DFT results

crystal & symmetry & system & functional & remark & result \\
\hline
ScGaAlN$_3$ & Imm2, no. 44 & +1% biaxial strain in the (001) plane & DFT (LDA) & - & theoretical minimum direct energy gap 2.200 eV \\
HfGeO$_4$ & Pc, no. 7 & - & WC & doubtful & m$_h$* (harmonic average over directions) 3.175 m₀ \\
Ti$_3$Ta$_2$Nb$_2$N$_7$ & R3m, no. 160 & - & PET-OMAD-S (machine-learned potential) & - & volume 10.0 Å³/atom \\
ScLuO$_3$ & P3m1, no. 156 & -3% uniaxial strain along [1-100], other dimensions held & PW91 & - & theoretical band gap 3.68 eV \\